Computed values

r2SCAN run on tetragonal rutile SnO2, pair made of Zn on the Sn site and Sb on the Sn site finished: binding energy of the complex (positive if bound) for Sb_Sn^{•} + Zn_Sn′ → (Sb_Sn–Zn_Sn)^{×} = 0.59 eV, binding energy of the complex (positive if bound) for Sb_Sn^{•} + Zn_Sn′′ → (Sb_Sn–Zn_Sn)′ = 1.01 eV
r2SCAN+rVV10 with HSE06 band edges run on altaite (PbTe), Bi on the Pb site, in the growth limit that most favours this defect (remark: further charges may be stable) finished: defect formation energy at the valence band maximum (q = +1) = -0.46 eV, defect formation energy at the valence band maximum (q = 0) = 0.69 eV
r2SCAN with HSE06 band edges run on monoclinic La2SiO5, Si vacancy (remark: further charges may be stable) finished: ZPL of the conduction-band-to-defect transition (initial charge state -3) = 3.56 eV, reorganization energy for electron capture by the q = -3 defect = 1.78 eV, avg. phonon energy (e⁻ capture at q = -3) = 45 meV, lower bound on the HR factor for electron capture at charge -3 = 39.8, classical electron capture barrier ΔE_b (initial charge -3) = 0.44 eV, luminescence band maximum for radiative capture of an electron by the defect with charge -3 = 1.78 eV
r2SCAN run on orthorhombic Ni2RhS4 in Imma, (001) surface plane, top layer Ni2S4, then Ni finished: work function φ = 5.7 eV
r2SCAN run on monoclinic LaSc3(BO3)4 in C2/c, (11-1) surface plane, top layer O, then 2 O, from the bulk band edges finished: electron affinity = 1.9 eV
r2SCAN+rVV10 with HSE06 band edges run on trigonal MgZnSe2 in P3m1, Mg vacancy, in the growth limit that most favours this defect finished: defect formation enthalpy with the Fermi energy at midgap = 1.54 eV
r2SCAN with HSE06 band edges run on orthorhombic SrCa(CO3)2 in Pmc21, O vacancy, 2b (0.5, 0.15, 0.88) finished: unpaired electron count at charge +2 = 0.00, unpaired electron count at charge +1 = 1, unpaired electron count at charge 0 = 0.00, unpaired electron count at charge -1 = 1, unpaired electron count at charge -2 = 0.00
r2SCAN with HSE06 band edges run on trigonal AgScS2 in P-3m1, Zr on the Sc site, in the growth limit that most favours this defect (remark: further charges may be stable) finished: defect formation enthalpy with the Fermi energy at midgap = 0.41 eV